First-principles data

Zr3Ru2Pd [P4/mmm] by r²SCAN -> absorption cross section per unit volume of a small sphere in water from 400 to 700 nm 14 μm²/μm³, absorption cross section per unit volume of a small sphere in water from 700 to 1350 nm 4.9 μm²/μm³
B4YZr [P6/mmm, no. 191] by r²SCAN -> absorption cross section per unit volume of a small sphere in water from 400 to 700 nm 12 μm²/μm³, absorption cross section per unit volume of a small sphere in water from 700 to 1350 nm 11 μm²/μm³
Ca3Pt8Cu [R3m] by r²SCAN -> absorption cross section per unit volume of a small sphere in water from 400 to 700 nm 18 μm²/μm³, absorption cross section per unit volume of a small sphere in water from 700 to 1350 nm 4.6 μm²/μm³
CaHfPt [P4/nmm, no. 129] by r²SCAN -> absorption cross section per unit volume of a small sphere in water from 400 to 700 nm 23 μm²/μm³, absorption cross section per unit volume of a small sphere in water from 700 to 1350 nm 8.9 μm²/μm³
C4NTi8 [R-3m, no. 166] by r²SCAN -> absorption cross section per unit volume of a small sphere in water from 400 to 700 nm 15 μm²/μm³, absorption cross section per unit volume of a small sphere in water from 700 to 1350 nm 6.0 μm²/μm³
CeY2N3 [P-3m1] by r²SCAN -> absorption cross section per unit volume of a small sphere in water from 400 to 700 nm 9.7 μm²/μm³, absorption cross section per unit volume of a small sphere in water from 700 to 1350 nm 11 μm²/μm³
Pb3SnZr5 [P63/mcm, no. 193] by r²SCAN -> absorption cross section per unit volume of a small sphere in water from 400 to 700 nm 12 μm²/μm³, absorption cross section per unit volume of a small sphere in water from 700 to 1350 nm 4.8 μm²/μm³
AlPt4Sc2Sn [Amm2, no. 38] by r²SCAN -> absorption cross section per unit volume of a small sphere in water from 400 to 700 nm 15 μm²/μm³, absorption cross section per unit volume of a small sphere in water from 700 to 1350 nm 5.1 μm²/μm³